First-principles data

beta-silver tetraiodocadmate [I-42m] by r²SCAN+rVV10 -> conduction-band effective mass 0.28 m_0
Ge1 Rb1 S3 Sc1 [P21/m] by r²SCAN+rVV10 -> hole eff. mass (b direction) 0.60 m_0, m_h* along [101] 1.2 m_0
H1 Se2 V1 [R3m] by r²SCAN + SOC -> E_g (r2SCAN+SOC) 0.96 eV
Cu1 Gd1 Se2 Sr1 Te1 [Cmcm] by r²SCAN+rVV10 -> splitting between the top valence band and the next same-spin band 0.09 eV